Calculated properties

- TiSnF8 (Cmmm): PBE+D3(BJ) (remark: doubtful: the cell and its end members may not have kept one structure) formation energy referenced to the I4/mmm phases of SnF$_4$ and TiF$_4$ 0.798 meV/atom